compound & case & theory & angle between the newly bound group and the leaving group at the reaction center [degrees] \\
\hline
second intermediate along the pathway by which HF breaks the Ga–Sb bond of Ga(OH)₂(H₂O)-SbH₂ (a cluster representing GaSb) in water & 3 further explicit waters, etchant at 1 mol/L, a path on which the metal first binds the new group; at this point: with the bond broken and a new group other than water on the metal & B3LYP-D4/C-PCM & 121 \\